Calculated properties

* trigonal Ba3Zr2PbO9 (#164), -0.75% biaxial strain in the (0001) plane: MACE-MPA-0 (machine-learned potential) cell volume per atom 16 A^3/atom